Calculated properties

* asymmetric Σ3 (771)/(113) [1-10] tilt boundary in diamond-cubic germanium: HSE06 (remark: not checked against measurements; a lower structure may exist; may not be converged) work of separation (W<sub>sep</sub>) 2.05 J/m^2
* zincblende gallium(III) phosphide (space group F-43m, #216), native P interstitial, ground-state structure at each charge state q: HSE06 (remark: not checked against measurements) (0/-1) thermodynamic transition level above the valence band edge 1.23 eV, d(E<sub>T</sub> − E<sub>V</sub>)/dp, 0/-1 level 1 meV/GPa, rate of change with pressure of E<sub>C</sub> − E<sub>T</sub> for the (0/-1) level -21 meV/GPa
* wurtzite zinc(II) oxide, interstitial Ru atom, chemical potentials referenced to the elemental phases: r2SCAN with HSE06 band edges (remark: a lower state may be missing; not checked against measurements) energy of defect formation with the Fermi level at the gap centre 3.82 eV, ground-state defect charge for E<sub>F</sub> − E<sub>V</sub> = E<sub>g</sub>/2 2 e
* amorphous TiO<sub>2</sub> surface bearing 4.1 OH groups per nm², MoO2Cl2 adsorbed on a full inhibitor layer of acetic acid (bound by AcOH + OH* → C2H3O2* + H2O; 4.1 per nm²), less one molecule per cell,, 1.46 nm² supercell, gas pressure 10 Pa: transition-state theory on ωB97M-V//r2SCAN+rVV10 (remark: not checked against measurements; one patch of a glass that a learned potential made; with estimated vibrations) log10 of the equilibrium fractional coverage of the molecular (non-dissociated) precursor state at 400 °C, ignoring its reactions -6.5
* polar orthorhombic HfO<sub>2</sub> (space group Pca2₁), coherent with the (101) plane of the polar phase at -2% biaxial strain, in its own most stable orientation: HSE06 on r2SCAN+rVV10 geometries (remark: not checked against measurements) highest occupied level relative to that of the polar Pca2_1 film, aligned at the anions 0.00 eV, anion-aligned conduction band edge, with the polar Pca21 film's conduction band edge as zero 0.00 eV
* ruthenium aluminide (RuAl) (space group Pm-3m, #221), substrate-free layer, 1.05 nm thick, parallel to the (110) plane, 5 layers of atoms, upper face decorated with ordered nitrogen adatoms at an areal density of 7.9 nm⁻²: r²SCAN (remark: magnetic here, unlike the bulk, perhaps spuriously) perpendicular offset Δz of N above the highest-lying atom of the film 1.00 Å, shortest N–Al adsorbate–substrate distance 1.90 Å, shortest N–Ru adsorbate–substrate distance 1.91 Å
* surface decomposition of MoO<sub>2</sub>Br<sub>2</sub>* to MoOBr<sub>2</sub>* + O* on the Si termination of tetragonal-phase MoSi<sub>2</sub>(112): rev-vdW-DF2 transition-state Mo–O bond length for the bond being broken 2.54 Å, imaginary frequency of the transition state (magnitude, rigid slab) 179 cm^-1, net Bader charge of the adsorbate at the transition state -2.99 e, ZPVE correction to the forward barrier height -0.03 eV
* bare (0001)-oriented ruthenium surface, ordered monolayer of the phosphonic acid C8H19O3P (R-PO(OH)2 → RPO3* + H2, R = octyl), coverage 4.54 molecules nm⁻², 2 per surface cell: rev-vdW-DF2 (remark: this kind of calculation missed its lab check; such changes were mostly too negative) WF shift vs. uncoated substrate -1.22 eV
* the gas-phase reaction CrCp(CO)2(NO) → CrCp(CO)2 + NO: a collision-limit estimate on ωB97M-V//PBE0-D3(BJ) (remark: not checked against measurements; unsure, as CCSD(T) disagrees) upper-limit estimate of log10(k<sub>∞</sub> / s⁻¹) at T = 200 °C -3.0, upper-limit estimate of log10(k<sub>∞</sub> / s⁻¹) at T = 300 °C 1.0, upper-limit estimate of log10(k<sub>∞</sub> / s⁻¹) at T = 400 °C 3.7
* gas-phase reaction TiCp2(NH2)2 → TiCp2(NH2) + NH2: a collision-limit estimate on PBE0-D3(BJ) (remark: not checked against measurements) upper-limit estimate of log10(k<sub>∞</sub> / s⁻¹) at T = 200 °C -4.8, upper-limit estimate of log10(k<sub>∞</sub> / s⁻¹) at T = 300 °C -0.8, upper-limit estimate of log10(k<sub>∞</sub> / s⁻¹) at T = 400 °C 1.9
* amorphous InGaZnO<sub>4</sub>, In atom (bonded to 6 O at 2.12 to 2.35 Å), quenched structure 7, no defects: HSE06 on r2SCAN geometries (remark: such values missed their lab check, which had only other elements; a learned potential made the glass) QCC C_Q for In-115 214 MHz
* beta-Si3N4 (space group P63/m), Ge on Si's site next to a vacancy of N, on the N site with 3 Si neighbours at a mean 1.73 Å, net spin 0 μB at charge +3 and 1 μB at charge +2: r²SCAN (remark: one charge is never the lowest (negative U); one charge would lose its carrier to a band; this method missed its lab check) (+3/+2) thermodynamic transition level above the valence band edge -0.18 eV, (+3/+2) thermodynamic transition level below the conduction band edge 5.17 eV
* Ge (Fd-3m) doped with 0.463 at.% substitutional In (2.0×10²⁰ cm⁻³), neutral dopants on a regular lattice, r2SCAN cell of the dopant-free crystal, SOC off, L valley used for the CBM: TASK on r2SCAN geometries (remark: the same calculation in HSE06 missed its lab check) absorption-edge blueshift for the pristine host with as many holes and a uniform compensating background 0.334 eV, optical mass m<sub>opt</sub> with the acceptors replaced by host atoms and jellium at the same hole count 0.239 mₑ, unscreened plasma energy of the undoped host at the same hole concentration with a jellium background 1.08 eV
* silylated SiO<sub>2</sub> (α-cristobalite, (101) face) with 2.4 –OSi(CH₃)₃ and 2.4 residual OH per nm², N atom (in C4H12N2Sn, which has no bond to the surface; bonded to 2 C and Sn; one of 2 alike) of reacted Sn(NMe2)4 (split into C4H12N2Sn (with no bond to the surface), C2H6N (on Si) and C3H9N (with CH3 from the slab, with no bond to the surface)), θ = 0.61 nm⁻²: r2SCAN ΔSCF on r2SCAN+rVV10 geometries (remark: its lab check passed, but had no case like this; one of several forms of this termination; other products may be lower) N 1s binding energy (referenced to the vacuum level of the adsorbate-free surface, calibrated to one measured line) 401.88 eV
* YF<sub>3</sub>(010), reaction Y(OCH3)2* + F* + CH3OH(g) → Y(OCH3)3* + HF(g) at a top Y atom (originally bonded to 8 F), 1.66 nm² surface cell: RPBE//r2SCAN+rVV10 (remark: not checked against measurements; a state may be metastable) energy of reaction for ligand uptake 1.42 eV
* CH<sub>3</sub>C* dissociation to CH<sub>2</sub>C* + H* on the Ti<sub>5</sub>Si<sub>3</sub>(0001) surface exposing both Si and Ti: rev-vdW-DF2 (remark: this method missed its lab check; the program warned about an electronic state; the barrier may be too low, as DFT didn't follow the whole path) reaction barrier measured from the adsorbed reactant 0.81 eV
* interstitial N at the coincidence interface of Al3Sc(111) with Si-terminated 3C-SiC(111), one solute atom per 1.16 nm², matched at 4:13 surface cells, rotated by 13.9°, SiC strained by 4.1% and 4.1%: GGA-PBEsol (remark: the same calculation in r2SCAN missed its lab check; an idealized interface, with no sites tried inside the SiC; the conductor would break within itself first) Δ(2γ_int) per solute atom in the Rice-Wang model, solute on the Al<sub>3</sub>Sc fracture surface (negative = embrittling) 1.02 eV
* alpha-gallium(III) oxide, Ga-site P, direction-averaged, q = +2, n<sub>def</sub> = 1e20 cm⁻³, carrier-phonon scattering not included: PBEsol (partly with r2SCAN force constants) + T-matrix and Boltzmann transport (remark: the same calculation in r2SCAN missed its lab check on dopants that give free carriers; the defect's scattering is probably a little low) κ<sub>L</sub> (300 K, boundary MFP 20 nm) 5.27 W/m-K, κ<sub>L</sub> (300 K, boundary MFP 100 nm) 8.02 W/m-K, κ<sub>L</sub> (300 K, boundary MFP 1000 nm) 11.8 W/m-K
* electron-induced heterolytic cleavage HfBr<sub>4</sub> → HfBr<sub>3</sub>⁺ + Br⁻ in the gas phase: PBE0-D3(BJ)//ωB97X-D3(BJ) (remark: not checked against measurements) thermodynamic threshold energy at 0 K 8.79 eV
* bare cubic TaN(100), distorted, surface Ta atom (bonded to H and 5 N; 0.5 Å below the adsorbate-free surface's top heavy atom) beside reacted EtCOOH (split into C3H5O2 (on Ta) and H (on Ta)), coverage 0.65 per nm²: r2SCAN ΔSCF on r2SCAN+rVV10 geometries (remark: its lab check passed, but had no case like this; the thin slab distorts; the surface is metastable, as it has a lower form; the slab is probably too thin, so it may be 0.4 eV off; other products may be lower) Ta 4f7/2 BE shift from the substrate signal -0.18 eV, initial-state contribution to the Ta 4f7/2 core-level shift relative to the substrate peak -0.33 eV, final-state component of the Ta 4f7/2 CLS (referenced to the substrate line) 0.15 eV
* oxygen vacancy in amorphous In–Ga–Zn–O (In:Ga:Zn = 3:1:1), E<sub>F</sub> − E<sub>CBM</sub> = 0, Δμ = 0 with respect to ½O<sub>2</sub>: r²SCAN (remark: a learned potential made the glass; not checked against measurements) standard deviation of the defect formation energy across sites (q = +2) 0.66 eV
* diffusion of the Ti vacancy in bulk rock-salt TiN: RPBE (remark: not checked against measurements) migration activation energy 3.53 eV
* HCl adsorbed on hydroxylated rutile SnO2(110), with 4.7 terminal OH and 4.7 bridging OH per nm², coverage 0.78 per nm², reacted: split into Cl (unbound) and H (on O), 1 Cl-H bond opened: HSE06-D3//r2SCAN+rVV10 (remark: not checked against measurements; depends on the slab's thickness; other products may be lower) energy of reactive adsorption from the gas phase, negative for exothermic adsorption -0.85 eV
* cobalt disilicide (CoSi<sub>2</sub>) (space group Fm-3m, #225), Si-site Sn: r²SCAN (remark: not checked against measurements) heat of solution of tin (references: bulk Sn and bulk Si) 1.73 eV